r²SCAN+D4 gives LaAcMo2N6 in Cm a mass per unit volume of 7.91 g cm⁻³.